In experiments on unstrained SiO2 (quartz, P3121), the band gap is 9.0 eV (approximate). With HISS, we obtain for orthorhombic tridymite (SiO$_2$) in C222$_1$ (biaxial ε$_∥$ = +1%, (100) plane) a theoretical band gap of 8.29 eV. Calculations on Pt$_2$CuAl in P4/mmm with HISS yield a theoretical band gap of 0.00 eV. With hybrid DFT (HSE06), we obtain for Sc$_5$FeS$_6$ in P$\bar{3}$1m (remark: not the ground state) a theoretical band gap of 0.00 eV. With hybrid DFT (HSE06), we obtain for Na3Sr2CaAsSb2 in Amm2 a theoretical band gap of 1.70 eV. In experiments on Zr (P63/mmc), the band gap is 0 eV (hexagonal, a metal, no gap). With optPBE-vdW, we obtain for hexagonal close-packed Zr a theoretical band gap of 0.00 eV. With hybrid DFT (HSE06), we obtain for MgPb$_3$Sn$_2$S$_6$ in C2/m (pressurized to 4 GPa) a theoretical band gap of 0.26 eV. With hybrid DFT (HSE06), we obtain for Hf2CP in P63/mmc a theoretical band gap of 0.00 eV. Calculations on LaAg$_2$Al$_2$ in I4/mmm (pressurized to 6 GPa) with HSEsol yield a theoretical band gap of 0.00 eV. When unstrained Bi2O3 (tetragonal) is measured, the band gap is 2.78 eV. With hybrid DFT (HSE06), we obtain for HP-Bi$_2$O$_3$ (biaxial ε$_∥$ = +0.8%, (0001) plane) a theoretical band gap of 2.74 eV. Calculations on MgLaZnIn in F$\bar{4}$3m with WC yield a theoretical band gap of 0.00 eV. In experiments on unstrained InSb (F-43m), the band gap is 0.17 eV (298 K). With DFT (LDA), we obtain for InSb-I ([110] axis strained uniaxially by -1%) a theoretical band gap of 0.00 eV. Calculations on InAl$_2$P$_2$As in P3m1 with hybrid DFT (HSE06) yield a theoretical band gap of 2.07 eV. Calculations on Ta$_2$W$_2$Nb in I4mm with optB88-vdW yield a theoretical band gap of 0.00 eV. Calculations on Na3Ag3Sb2 in R-3m (+1% uniaxial strain along [0001]) with rev-vdW-DF2 yield a theoretical band gap of 0.26 eV. With hybrid DFT (HSE06), we obtain for Ga$_2$SnPbSe$_2$ in R3m a theoretical band gap of 0.00 eV. Calculations on TiRhAl$_2$ in P4mm with DFT (r2SCAN) yield a theoretical band gap of 0.00 eV. Calculations on ScGaAl$_2$N$_4$ in P3m1 (pressurized to 6 GPa) with hybrid DFT (HSE06) yield a theoretical band gap of 4.09 eV. With hybrid DFT (HSE06), we obtain for Cd$_3$HgSb$_4$As$_4$ in R3m (biaxial ε$_∥$ = +1.5%, (0001) plane) a theoretical band gap of 0.00 eV. With hybrid DFT (HSE06), we obtain for W3MoSe8 in P-6m2 a theoretical band gap of 1.43 eV. With r2SCAN+rVV10, we obtain for MnPtNi4 in Cmmm (-0.75% uniaxial strain along [100]) a theoretical band gap of 0.00 eV. With hybrid DFT (HSE06), we obtain for In$_3$AlSbP$_3$ in Pmm2 a theoretical band gap of 1.20 eV. Calculations on Cs$_2$FeCdC$_6$N$_6$ in Fm$\bar{3}$m (pressurized to 4 GPa) with DFT (r2SCAN) yield a theoretical band gap of 4.89 eV. Calculations on SnCdTe$_2$ in P3m1 with EV93 yield a theoretical band gap of 0.37 eV. Calculations on HfSiGe$_2$O$_8$ in C2/m with SOGGA11-X yield a theoretical band gap of 6.62 eV. With revPBE0, we obtain for Sn$_2$As$_2$Te$_5$ in P$\bar{3}$m1 (biaxial ε$_∥$ = +2%, (0001) plane) (remark: doubtful) a theoretical band gap of 0.74 eV. With hybrid DFT (HSE06), we obtain for Pd$_3$Al$_2$GaO$_6$ in C2/m a theoretical band gap of 0.00 eV. With hybrid DFT (HSE06), we obtain for Cd$_6$Hg$_2$Se$_5$Te$_3$ in P3m1 a theoretical band gap of 0.38 eV. With hybrid DFT (HSE06), we obtain for Ru$_2$Al$_3$ in I4/mmm ([100] axis strained uniaxially by -2%) a theoretical band gap of 0.00 eV. With hybrid DFT (HSE06), we obtain for Mg$_2$KGaS$_4$ in I$\bar{4}$2m a theoretical band gap of 3.83 eV. Calculations on MgBeGe$_2$As$_2$P$_2$ in C2 with hybrid DFT (HSE06) yield a theoretical band gap of 1.41 eV. Calculations on ZrMoS3Te in P3m1 with DFT (PBEsol) yield a theoretical band gap of 0.00 eV. In experiments on unstrained Cu3SbS4 (famatinite, I-42m), the band gap is 0.74 eV (298 K). With r2SCAN+D3(BJ)+SOC, we obtain for famatinite (Cu$_3$SbS$_4$) ([100] axis strained uniaxially by -1%) a theoretical band gap of 0.00 eV.